{"compound": "SiH4* + F* → SiH3* + HF* on Ru(0001) (11.8 F/nm² precoverage)", "system": "1.02 nm² cell", "method": "rev-vdW-DF2", "remark": "not checked against measurements; an adsorbed state may be short-lived", "ΔE_rxn (species adsorbed separately) [eV]": -1.12}
{"compound": "Nb6/Ir(111)", "system": "lowest flat-lying form", "method": "r2SCAN+rVV10", "shortest Nb-Nb distance in the cluster [Å]": 2.81, "d_min to surface Ir [Å]": 2.49, "net Bader charge of the cluster [e]": 4.18, "cluster-projected net spin moment, Hirshfeld scheme [μB]": 4.7, "cluster–support adhesion energy, E_adh (gas-phase cluster fixed in the adsorbed geometry as reference, positive for binding) [eV]": 25.89}
{"compound": "Ge/1T-ZrS2 monolayer (single adatom)", "method": "transition-state theory on r2SCAN+rVV10", "remark": "this method missed its lab check on barriers; may depend on the cell and k-mesh", "adatom hop rate per path along the easy diffusion direction at 25 °C [s⁻¹]": 3200, "adatom hop rate per path along the easy diffusion direction at 100 °C [s⁻¹]": 210000, "adatom hop rate per path along the easy diffusion direction at 250 °C [s⁻¹]": 2.4e+07, "adatom hop rate per path along the easy diffusion direction at 400 °C [s⁻¹]": 3.4e+08}
{"compound": "GaP", "system": "vacancy–Mg complex (V_P–Mg_Ga), charge -1, spin 1/2, about Cs symmetry, nucleus: Ga with 4 P at 2.36 to 2.37 Å, 3.98 Å from the atom with the most spin", "method": "DD-PBE0 on HSE06 geometries", "atomic spin population (Voronoi partitioning) [electrons]": 0.016}
{"compound": "NbC", "space_group": "Fm-3m, #225", "system": "Ge-for-C substitution (Ge_C), rich limits set by the pure elements or spontaneous vacancies, ignoring other compounds", "method": "optB86b-vdW on r2SCAN geometries", "remark": "not checked against measurements", "solution energy of Ge under Nb-rich conditions, relative to bulk Ge [eV]": 3.45, "solution energy of Ge under C-rich conditions, relative to bulk Ge [eV]": 3.57}
{"compound": "ordered Ga0.75Al0.25P", "space_group": "P-43m, #215", "system": "As-for-Ga substitution (As_Ga), an ordered alloy, with the pure elements as reservoirs", "method": "HSE06", "remark": "not checked against measurements", "formation energy for EF in the middle of the band gap [eV]": 2.87, "thermodynamically stable charge state at EF = E_VBM + Eg/2 [e]": 1, "formation energy at the VBM for charge state +2 [eV]": 0.88, "formation energy at the VBM for charge state +1 [eV]": 1.72, "formation energy at the VBM for charge state 0 [eV]": 2.98}
{"compound": "restructured a-SiO2 terminated by free OH after adsorption of 5.5 HCl molecules per nm²", "system": "1.45 nm² cell", "method": "r2SCAN+rVV10", "remark": "a rebuilt layer, which a real surface needn't reach; one patch of a glass that a learned potential made", "mean atoms-in-molecules (AIM) Bader charge after the modification for surface Si having 1 added Cl in its coordination shell [e]": 3.29, "mean d(Si–O) of intact back bonds, pre-modification, surface Si receiving 1 added Cl [Å]": 1.633, "final mean length of surviving Si–O back bonds at surface Si coordinated by 1 added Cl [Å]": 1.621}
{"compound": "splitting of the silicon–hydrogen bond of SiH(SiH3)2–H (a cluster mimicking silicon) by HF dissolved in water", "system": "2 further explicit waters, etchant at 1 mol/L, an alternative to the lowest path found, direct path with no adduct", "method": "r2SCAN-D4/SMD//B3LYP-D4", "remark": "this method missed its lab check", "overall free-energy barrier ΔG‡ (25 °C, largest climb from the reactants or any earlier minimum) [kJ/mol]": 107.0}